DFT results

formula, symmetry, theory, volume [Å³/atom]
Mo2Re2S7Se, P3m1, rVV10, 19